Calculated properties

PBEsol predicts that Mo8Nb [I4/mmm] (remark: without LO-TO splitting) has a top zone-centre optical mode of 269 cm-1.